Computed values

Nb2S5 (No. 139), at 6 GPa
functional: r²SCAN
DOS within ~0.2 eV of EF: 0.342 states/eV per atom

BiI2 (I4/mmm)
functional: vdW-DF-cx
DOS within ~0.2 eV of EF: 0.608 states/eV per atom
mean Fermi velocity ⟨vF⟩: 5.387 10⁵ m/s
Drude plasma energy ħω_p averaged over directions: 3.965 eV
ħω_p,ab: 4.370 eV
c-axis unscreened plasma energy: 2.996 eV
ρ0λ averaged over transport directions: 18.02 10⁻¹⁶ Ω m²